Calculated properties

Calculations on the recoil ejection of Cl from the surface of Cl-passivated Si(111) (one Cl per top-layer Si) (kick 25° from the outward normal at a random open azimuth to the Cl atom, which has 1 Cl-Si bond to the surface and is outermost, 1.15 nm² cell at 0 K) with r²SCAN molecular dynamics (remark: this method missed its lab check on differences between elements' cohesive energies; from the kinematics of one elastic head-on hit from behind, so not a sputtering threshold) yield a lowest helium-ion bombardment energy capable of producing the threshold recoil of 14.3 eV, a lowest neon-ion bombardment energy capable of producing the threshold recoil of 5.65 eV, a lowest argon-ion bombardment energy capable of producing the threshold recoil of 5.25 eV, a lowest krypton-ion bombardment energy capable of producing the threshold recoil of 6.26 eV, a lowest xenon-ion bombardment energy capable of producing the threshold recoil of 7.81 eV and a threshold incident electron energy E_th for knock-on ejection of 78.4 keV.